r2SCAN meta-GGA predicts that cobalt disilicide in Fm-3m (CaF2 prototype, tensile axis ∥ [100], all other σ_ij = 0) (remark: run without spin, though a magnetic state lies lower at the highest stress) has a distance between the Si-Si neighbours that the load stretches most (at 12.5% tensile strain) of 2.988 Å. r2SCAN meta-GGA gives tungsten disilicide in I4/mmm (C11b, tension ∥ [100], all other σ_ij = 0) a distance between the Si-Si neighbours that the load stretches most (at 0% tensile strain) of 2.628 Å, a distance between the Si-Si neighbours that the load stretches most (at 1% tensile strain) of 2.636 Å, a distance between the Si-Si neighbours that the load stretches most (at 2.5% tensile strain) of 2.647 Å, a distance between the Si-Si neighbours that the load stretches most (at 5% tensile strain) of 2.667 Å, a distance between the Si-Si neighbours that the load stretches most (at 7.5% tensile strain) of 2.688 Å and a distance between the Si-Si neighbours that the load stretches most (at 10% tensile strain) of 2.710 Å. r2SCAN meta-GGA predicts that MoSi2 in I4/mmm (C11b structure, under a constant hydrostatic pressure of 8 GPa, in tension along [100], other stresses relaxed, stress and strain counted from the hydrostatic state) has a distance between the Si-Si neighbours that the load stretches most (at 0% tensile strain) of 2.593 Å, a distance between the Si-Si neighbours that the load stretches most (at 1% tensile strain) of 2.600 Å, a distance between the Si-Si neighbours that the load stretches most (at 2.5% tensile strain) of 2.611 Å, a distance between the Si-Si neighbours that the load stretches most (at 5% tensile strain) of 2.629 Å, a distance between the Si-Si neighbours that the load stretches most (at 7.5% tensile strain) of 2.648 Å and a distance between the Si-Si neighbours that the load stretches most (at 10% tensile strain) of 2.669 Å. r2SCAN meta-GGA predicts that titanium disilicide in Fddd (C54 structure, axes b < a < c, in compression along [010], other stresses relaxed) has a distance between the Si-Si neighbours that the load stretches most (at 10% compressive strain) of 2.738 Å and a distance between the Si-Si neighbours that the load stretches most (at 12% compressive strain) of 2.781 Å. r2SCAN meta-GGA gives silicon in Fd-3m (under uniaxial strain perpendicular to (100), in-plane lattice parameters fixed) a distance between the Si-Si neighbours that the load stretches most (at 33% tensile strain) of 2.640 Å and a distance between the Si-Si neighbours that the load stretches most (at 36% tensile strain) of 2.668 Å.